{"formula": "Br4KLiPd", "sg": "Pmmm, no. 47", "xc": "PET-OMAD-S (machine-learned potential)", "lowest zone-centre optic mode frequency (negative when imaginary) [cm⁻¹]": -113.7}
{"formula": "CoAl4", "sg": "Ccce", "xc": "DFT-LDA", "density of states N(E) averaged over approximately E_F ± 0.2 eV [states/eV per atom]": 0.663}
{"formula": "Ga3Li", "sg": "Pm-3m, no. 221", "xc": "MACE-MPA-0 (machine-learned potential)", "shear modulus (VRH average) [GPa]": 14.95, "Hill-averaged Young's modulus [GPa]": 40.06, "C11 [GPa]": 62.67, "C12 [GPa]": 31.13, "C44 [GPa]": 14.43, "Poisson's ratio from the Hill-averaged bulk and shear moduli": 0.340}
{"formula": "magnesium oxide", "xc": "DFT (PBEsol)", "energy per atom referenced to the P63/mmc structure [meV per atom]": -67.31}